Calculated properties

crystal & symmetry & system & method & DOS within ~0.4 eV of E$_F$ [states/eV per atom] \\
\hline
Sc$_3$Pd$_2$Cu & P4/mmm, no. 123 & - & r2SCAN meta-GGA & 0.637 \\
Ta$_2$W$_4$CN$_5$ & P3m1, no. 156 & - & DFT (PBEsol) & 0.332 \\
tantalum diboride & P$\bar{3}$m1, no. 164 & Al replacing Ta (Al$_{Ta}$), 1 in 18 & r2SCAN+SOC & 0.305 \\
SrAg$_4$Zn & P$\bar{6}$m2, no. 187 & - & r2SCAN+SOC & 0.359 \\